First-principles data

formula & space group & case & functional & remark & result & expt. \\
\hline
orthorhombic Sr$_2$OI$_2$ & Ibam & - & r2SCAN & - & average electronic part of the relative permittivity 3.652; directionally averaged long-wavelength refractive index 1.911 & - \\
monoclinic Cd$_2$AuAgCs$_2$Se$_4$ & C2/m & - & PBEsol & - & average electronic part of the relative permittivity 5.891; directionally averaged long-wavelength refractive index 2.427 & - \\
monoclinic InCsSe & C2/m & - & r2SCAN+D4 & - & average electronic part of the relative permittivity 4.949; directionally averaged long-wavelength refractive index 2.224 & - \\
orthorhombic CdBeSe$_2$ & Pmn2$_1$ & - & PBEsol & - & average electronic part of the relative permittivity 7.015; directionally averaged long-wavelength refractive index 2.648 & - \\
c-In$_2$O$_3$ & - & +3% biaxial strain in the (111) plane & PBEsol & doubtful & average electronic part of the relative permittivity 5.104; directionally averaged long-wavelength refractive index 2.259 & unstrained In2O3 (Ia-3): electronic permittivity 4.08 (single crystal), refractive index 2.1 \\
trigonal SnZr$_2$HfC$_4$ & P3m1 & - & PBEsol & doubtful & average electronic part of the relative permittivity 14.36; direction-averaged lattice contribution to the thermal conductivity at 300 K 36.15 W/mK; lattice thermal conductivity perpendicular to the c axis at 300 K 46.71 W/mK; κ$_{ph}$ ∥ c at 300 K 15.01 W/mK; mean phonon thermal conductivity κ$_{ph}$ at 300 K, excluding phonon-isotope scattering 41.63 W/mK; directionally averaged long-wavelength refractive index 3.790 & - \\
Be3Zn3SeTe5 & P3m1 & - & PBEsol & doubtful & average electronic part of the relative permittivity 7.915; direction-averaged lattice contribution to the thermal conductivity at 300 K 14.14 W/mK; lattice thermal conductivity perpendicular to the c axis at 300 K 16.80 W/mK; κ$_{ph}$ ∥ c at 300 K 8.827 W/mK; mean phonon thermal conductivity κ$_{ph}$ at 300 K, excluding phonon-isotope scattering 15.21 W/mK; directionally averaged long-wavelength refractive index 2.813 & - \\
cubic IrNaK$_2$H$_6$ & Fm$\bar{3}$m & - & r2SCAN+D3(BJ) & - & average electronic part of the relative permittivity 3.242; directionally averaged long-wavelength refractive index 1.801; extraordinary minus ordinary refractive index 0.000 & - \\
tetragonal ZnCd$_2$SeTe$_2$ & I$\bar{4}$m2 & - & PBEsol & doubtful & average electronic part of the relative permittivity 8.934; directionally averaged long-wavelength refractive index 2.989 & - \\
Cs3Rb5Te4 & Pm & - & r2SCAN & - & average electronic part of the relative permittivity 3.691; directionally averaged long-wavelength refractive index 1.921 & - \\
orthorhombic AlAgTeSe & I2$_1$2$_1$2$_1$ & - & BLYP & doubtful & average electronic part of the relative permittivity 7.644; directionally averaged long-wavelength refractive index 2.765 & - \\
monoclinic ZnSn$_2$PbS$_4$ & Cm & +3% biaxial strain in the (100) plane & PBEsol & doubtful & average electronic part of the relative permittivity 11.86; directionally averaged long-wavelength refractive index 3.444 & - \\